1. beta-molybdenum disilicide, Cr interstitial defect: HSE06 (remark: a lower state may be missing; a further charge may be stable; this method missed its lab check) lowest charge state that is stable -2 e
2. Al7BN8 (space group No. 8), Zn at the Al position, ordered-alloy cell, site 4b, N coordination number 4, mean interatomic distance to these N atoms 1.90 Å: r2SCAN with HSE06 band edges (remark: a further charge may be stable; this method missed its lab check) lowest charge state that is stable -1 e
3. sphalerite zinc selenide, Ni interstitial defect: HSE06 (remark: a lower state may be missing; a further charge may be stable; this method missed its lab check) lowest charge state that is stable 0.00 e
4. ScAl7N8 (space group No. 8), Mo at the Al position, ordered compound, not a random alloy, Wyckoff site 2a, 4 × N at d_avg = 1.91 Å: r2SCAN with HSE06 band edges (remark: a charge may not be stable) lowest charge state that is stable -2 e
5. rutile magnesium fluoride (space group No. 136), Mo at the Mg position: HSE06 (remark: a charge may not be stable; a further charge may be stable) lowest charge state that is stable -2 e
6. zinc-blende GeSi (space group F-43m), Mn on Ge's site: HSE06 (remark: a charge may not be stable; this method missed its lab check) lowest charge state that is stable -2 e
7. zinc-blende GaP (space group F-43m), C on Ga's site: DD-RSH-CAM (remark: a charge may not be stable; this method missed its lab check) lowest charge state that is stable -2 e
8. rhombohedral lanthanum aluminate (space group No. 167), Ti interstitial defect: DD-RSH-CAM (remark: a lower state may be missing; a further charge may be stable; this method missed its lab check) lowest charge state that is stable 0.00 e
9. beta-gallium oxide, N interstitial defect: HSE06 (remark: a lower state may be missing; a further charge may be stable; a charge may not be stable; this method missed its lab check) lowest charge state that is stable -1 e
10. rutile tin dioxide (space group No. 136), Ca at the Sn position: HSE06 lowest charge state that is stable -2 e
11. α-beryllium oxide, Cu at the Be position: DD-RSH-CAM (remark: this method missed its lab check) lowest charge state that is stable -3 e
12. zinc-blende indium arsenide (space group No. 216), B at the As position: HSE06 (remark: a further charge may be stable; a charge may not be stable; this method missed its lab check) lowest charge state that is stable -2 e
13. 4H-silicon carbide, N interstitial defect: r2SCAN with HSE06 band edges (remark: a lower state may be missing) lowest charge state that is stable -1 e
14. zinc-blende ZnTe, Ge at the Zn position: DD-RSH-CAM (remark: a charge may not be stable; a further charge may be stable) lowest charge state that is stable -2 e
15. alpha-silicon nitride, C interstitial defect: DD-RSH-CAM (remark: a lower state may be missing; this method missed its lab check) lowest charge state that is stable -2 e
16. B-niobium pentoxide, W at the Nb position: HSE06 (remark: a lower state may be missing; a charge may not be stable; a further charge may be stable) lowest charge state that is stable -1 e
17. gallium antimonide-I, B interstitial defect: HSE06 (remark: a lower state may be missing; this method missed its lab check) lowest charge state that is stable -1 e
18. α-germanium telluride (space group No. 160), O at the Te position: r2SCAN+rVV10 with HSE06 band edges (remark: a lower state may be missing; a further charge may be stable; this method missed its lab check) lowest charge state that is stable -2 e
19. cubic yttrium oxide (space group No. 206), Sr at the Y position, Wyckoff 8a site, 6-fold coordinated by O, mean neighbour distance 2.28 Å: HSE06 (remark: a lower state may be missing; a further charge may be stable; not checked against measurements) lowest charge state that is stable -1 e
20. diamond-cubic germanium (space group No. 227), substitutional Pd: DD-RSH-CAM (remark: a further charge may be stable; a charge may not be stable; this method missed its lab check) lowest charge state that is stable -2 e
21. 2H-molybdenum diselenide (space group No. 194), Si at the Se position: DD-RSH-CAM (remark: a further charge may be stable; a charge may not be stable) lowest charge state that is stable -1 e
22. anosovite-type tantalum(V) nitride, Ru interstitial defect: r2SCAN with HSE06 band edges (remark: a lower state may be missing; a further charge may be stable) lowest charge state that is stable 0.00 e
23. rhombohedral YOF (space group R-3m), Ta on Y's site: DD-RSH-CAM (remark: the carriers may be the host's own; a charge may not be stable) lowest charge state that is stable -3 e
24. HZO (HfZrO4) (space group No. 4), Mg at the Hf position, ordered alloy: HSE06 lowest charge state that is stable -2 e